Simulation summary

AlIn2Se3 [P1], +3.6% uniaxial strain along [010] by GW (G₀W₀@r2SCAN) => calculated smallest direct gap 1.799 eV
CdIrLi2 [I4/mmm, no. 139] by r²SCAN => volume 15 Å³/atom
LaRuFeSi2 [I-4m2] by AM05 => density of states within about 0.2 eV of the Fermi level 0.564 states/eV per atom
AlGaNSb [P3m1, no. 156] by HSE => calculated band gap 0.0 eV
Cd6S5Te [R3, no. 146], at 6 GPa by PET-MAD-S 1.6+D3(BJ) (machine-learned potential) => volume 24 Å³/atom
TaVPt2Se8 [P-1] by optB88-vdW => density of states within about 0.4 eV of the Fermi level 0.462 states/eV per atom, spin polarisation near the Fermi level 44.17 %, largest spin moment on one atom 1.719 μB
C6H6O7 [P212121, no. 19], at 1.5 GPa by DFT-LDA => hole mass (harmonic mean over directions) 7.569 m_e
BiLuO6Sr2 [C2/m, no. 12], +1.6% (010) biaxial strain by HSE => calculated band gap 3.5 eV
TiSe2 [P63mc], at 3 GPa by OFR2 (remark: doubtful: the average over energy may be far from the value at the Fermi level itself, and can even change the other way) => density of states within about 0.2 eV of the Fermi level 0.312 states/eV per atom
Al3Ca3Ge2NbO14 [P321, no. 150] by GGA-PBEsol => static dielectric constant 23
RuRhCo2Al4 [I4/mmm] by HSE12s => bulk modulus 214 GPa
C2H6N10O2 [P-1, no. 2], at 4.5 GPa by GLLB-SC => electron effective mass 2.87 m_e
chalcostibite CuSbS2 [Pnma], -2.4% uniaxial strain along [010] by r²SCAN => energy relative to the unstrained cell 3.303 meV/atom, uniaxial stress, positive in tension -2.076 GPa
NiSc5 [C2/m, no. 12], at 8 GPa by r²SCAN => longest distance from Sc to its first shell of neighbours 3.642 Å, change in volume -10.25 %
Ge4Na2O9 [Pca21, no. 29] by r²SCAN => lowest optical phonon at the zone centre (negative if imaginary) 22.20 cm⁻¹, mean electronic relative permittivity 3.066, long-wavelength refractive index (mean over directions) 1.751 [lab value: Ge4Na2O9 (P63/m): refractive index = 1.773 (single crystal, along c)]
Ir2Pt7 [P-31m] by SevenNet-0 (machine-learned potential) => shear modulus (Hill average) 47.59 GPa, Young's modulus (Hill average) 134.5 GPa, elastic constant C11 340.6 GPa, elastic constant C12 222.6 GPa, elastic constant C13 210.5 GPa, elastic constant C33 351.4 GPa